DFT results

formula; space group; case; method; remark; result; measured
GaAs (gallium arsenide); -; tantalum at the gallium position (Ta(Ga)), sublattice concentration 1/16; SOGGA11; doubtful: it includes the strain energy of another functional's geometry; energy of substitution 1.9 eV; -
FeCoAl2; Pmma; tin at the aluminum position (Sn(Al)) (next to 2 Co and 6 Fe), sublattice concentration 1/16; vdW-DF2; doubtful: it includes the strain energy of another functional's geometry; energy of substitution 2.0 eV; -
Rh2ZnSn4; R-3m; neutral native tin interstitial (Sn(i)), relative to the pure elements, supercell of 28 atoms; HSE06; doubtful: it includes the strain energy of another functional's geometry; energy of formation 0.7 eV; -
IrCu3Al6; -; (11-20)-oriented film, approx. thickness 8 Å, Co instead of the outermost Al; LDA; -; E_vac − EF 4.6 eV; -
FrK2Au3Bi2; R-3m; -; r²SCAN; -; K0 19 GPa; -
La8AuZn2 (110) surface; C2/m; 10.0 Å thick; HSE06; -; N(E) within ~0.2 eV of EF 0.988 states/eV per atom; -
La3CrAl3Ge2; P-62m; (10-10) surface, 6.2 Å film; SevenNet-l3i5 (machine-learned potential); -; specific surface energy 0.8 J/m^2; -
LiTl2GaF6 (11-20) surface; P-3m1; 11.7 Å thick; HSE06; -; calculated E_gap 6.1 eV; -
Y3NiSn5; P31m; bismuth at the tin position (Bi(Sn)) (9-fold site), sublattice concentration 1/15; v2-sregTM; -; N(E) within ~0.4 eV of EF 0.598 states/eV per atom; -
Ti4MoCo3; P4/mmm; -; vdW-DF-C09; doubtful: it includes the strain energy of another functional's geometry; ΔHf -0.4 eV per atom; -
SrAg5In; -; (100) film, about 7 Å thick, with Au for the outermost Ag; GGA-PBEsol; -; E_vac − EF 4.3 eV; -
Ti10Al3Sb3; P-62m; neutral vacancy on the antimony sublattice (V(Sb)), 32 atoms per supercell; r²SCAN+SOC; -; N(E) within ~0.4 eV of EF 0.924 states/eV per atom; -
Zr2TaFe; -; (110)-oriented film, approx. thickness 9 Å, Ru instead of the outermost Fe; GGA-PBEsol; -; "average nearest-neighbor distance ⟨dNN⟩ 2.657 angstrom; thickness between the outermost atoms 6.811 angstrom; shortest interatomic distance between a substituted site and the remainder of the film 2.579 angstrom"; -
La3Al3Ga2SnO14; P321; -; MACE-MPA-0 (machine-learned potential); -; K0 126 GPa; -
TaNi4Al5; P4/mmm; -; r²SCAN; -; "lattice constant a 2.853 angstrom; cell length c 15.57 angstrom; ρ 7.218 g/cm3; average nearest-neighbor distance ⟨dNN⟩ 2.511 angstrom; minimum nearest-neighbour distance 2.468 angstrom"; -
α-Ga4GeO8; -; cadmium at the gallium position (Cd(Ga)) (6-fold site), sublattice concentration 1/8; HSE06; doubtful: a hybrid seldom loses a moment, so this one has probably kept a false state from its start; "calculated width of the largest electronic gap close to EF 3.340 eV; calculated HOMO-LUMO energy gap ΔEHL 0.000 eV; total spin moment per cell 0.000 Bohr magnetons; largest atomic spin magnetic moment 0.002 Bohr magnetons"; -
ordered Ge0.125Si0.875; C2/m; -; GGA-PBEsol; -; N(E) within ~0.4 eV of EF 0.459 states/eV per atom; -
Bi2S2Se (010) surface; Immm; 13.8 Å thick; rMS-RPBEl; -; IP 5.2 eV; -
AgCl (silver chloride); P4_2/mnm; (100) slab, 7.1 Å thick; HSE12; -; calculated E_gap 3.4 eV; bulk AgCl (phase not stated): band gap 3.25 eV (indirect, T up to about 10 K)
Cu2Te (copper(I) telluride); C2/m; neutral vacancy on the copper sublattice (V(Cu)) (9-fold site), 24 atoms per supercell; r²SCAN+D3(BJ)+SOC; -; N(E) within ~0.4 eV of EF 0.236 states/eV per atom; -
Y6NiIn2; P-62m; neutral native yttrium interstitial (Y(i)), relative to the pure elements, supercell of 27 atoms; LDA; doubtful: it includes the strain energy of another functional's geometry; energy of formation 1.0 eV; -
TiRuO3 (100) surface; P2_1/m; 10.4 Å thick; GGA-PBEsol; -; conduction band minimum below the vacuum level 5.3 eV; -
In4Ga3As3Sb4; P1; selenium at the arsenic position (Se(As)) (next to 4 In), sublattice concentration 1/6; HSE06; -; calculated HOMO-LUMO energy gap ΔEHL 0.000 eV; -
YBiO3 (10-11) surface; R-3; 9.8 Å thick; LDA; doubtful: it includes the strain energy of another functional's geometry; specific surface energy 0.9 J/m^2; -